formula & space group & method & calculated bandgap [eV] & experimental value \\
\hline
monoclinic Au1 B1 Ba1 O3 & P2$_{1}$/m & HSE06 hybrid DFT & 2.10 & - \\
rhombohedral C9 Mo4 Ti3 W2 & R$\bar{3}$m & r2SCAN meta-GGA & 0.00 & - \\
monoclinic Cl2 F6 Mg2 Zr1 & C2/m & HSE06 hybrid DFT & 5.78 & - \\
tetragonal F1 Hf1 N1 & P4/nmm & HSE06 hybrid DFT & 2.97 & - \\
rhombohedral calcium orthovanadate & R$\bar{3}$m & r²SCAN+U & 3.88 & Ca3V2O8 (R3c): optical gap = 3.5 eV (fundamental absorption boundary, optical absorption) \\
monoclinic Ba1 In2 P2 & P2$_{1}$/m & HSE06 hybrid DFT & 0.95 & - \\
tetragonal Al1 Ni6 Ti1 & P4/mmm & r2SCAN meta-GGA & 0.00 & - \\
tetragonal K5 Se3 & I4/m & DD-r²SCANH with spin-orbit coupling & 2.59 & - \\